Computed values

## a free-standing (101) film of 8 cation layers cut from polar orthorhombic (Pca21) ZrO2, polar axis c, 1×2 cell, with 3 × (F⁻ added on the positive face and O replaced by F on the negative face) per 74 Å² cell
r2SCAN+rVV10 results
remark: not checked against measurements; includes the effect of the field from its faces' net charge
excess stress per surface in the direction of the 5.06 Å cell edge (positive values tensile): 0.85 N/m
excess in-plane normal force per unit width per face perpendicular to the 5.06 Å cell edge (positive in tension): 3.69 N/m
magnitude of the excess shear stress per face along the 5.06 Å cell edge: 1.62 N/m